DFT results

[DD-RSH-CAM] alpha-aluminium fluoride, Ru_Al defect: zero-phonon energy for electron capture at a centre of charge +1 = 9.13 eV, lattice relaxation energy for electron capture by the +1 charge state = 1.60 eV, mean energy of the phonons coupled to electron capture by a center of charge +1 = 93 meV, HR factor S, lower limit (e⁻ capture, charge state +1) = 17.2, classical barrier for electron capture by multiphonon emission at a center of charge +1 = 8.86 eV, PL peak position for radiative electron capture by the +1 charge state = 7.53 eV
[CCSD(T)//ωB97X-D3(BJ)] the gas-phase dissociative electron attachment e⁻ + nHexNH2 → CH3CH2CH2CH2CH2⁻ + CH2NH2, parent molecule: hexylamine (remark: not checked against measurements): 0 K thermochemical threshold energy = 3.47 eV
[r²SCAN] amorphous indium gallium zinc oxide with an atomic ratio of In:Ga:Zn = 2:1:2, Ga atom (bonded to 4 O; 2.58 Å from the defect) at an O vacancy (charge +2; the missing O was bonded to 1 In and 2 Ga; nearest metals Ga at 2.6 Å, In at 2.7 Å, Ga at 2.8 Å, Zn at 3.3 Å and Ga at 3.3 Å) (remark: such values missed their lab check; a learned potential made the glass): C_Q (e²qQ/h) of ⁷¹Ga = 38.4 MHz, ηQ = 0.33
[ωB97M-V/SMD//B3LYP-D4] first intermediate in the aqueous cleavage of the Si-H bond of Si(OSiH3)3-H (a cluster model of silicon's native oxide) by OH⁻, 3 further explicit waters, etchant at 1 mol/L, associative path; at this point: adduct: WBI of the Si–H bond to the leaving group = 0.79, intrinsic atomic orbital (IAO) charge on the Si center = 1.61 e, partial charge on the leaving hydrogen from intrinsic atomic orbital analysis = -0.25 e